{"formula": "SrAuO2", "sg": "C2/m", "case": "(001) surface", "xc": "r2SCAN", "E_surf [J m⁻²]": 0.91}
{"formula": "tetragonal CsNaSe", "sg": "P4/nmm, tetragonal", "xc": "HSE06", "calculated minimum direct energy gap [eV]": 3.23, "bandgap calculated with spin–orbit coupling (SOC) [eV]": 2.97}
{"formula": "monoclinic Ba2WO3F4(100)", "sg": "Cc, monoclinic", "xc": "r²SCAN+rVV10", "E_surf [J m⁻²]": 0.69}
{"formula": "orthorhombic Fe2Co3Al", "sg": "Cmmm, orthorhombic", "xc": "r2SCAN", "heat of formation [eV/atom]": -0.32}